First-principles data

At the PBEsol ΔSCF on r2SCAN geometries level, Sc on Ga's site in CuAu-I ordered InGaAs2 [P-4m2] (In and Ga in alternate (001) planes (the real alloy is mostly random), charge 0, atom: As with 1 Ga at 2.45 Å, 1 Sc at 2.62 Å and 2 In at 2.62 Å, 2.6 Å from the defect) (remark: such values missed their lab check; one k-point can split like atoms by about 0.3 eV) shows a core-level As 3d binding-energy shift (relative to the perfect crystal) of -0.27 eV.